Calculated properties

Bi2AlCs3 [P21/c]
functional: r2SCAN+rVV10
calculated density: 4.94 g/cm³
formation energy with respect to competing phases: 29 meV/atom
atomisation energy per atom: 2.34 eV per atom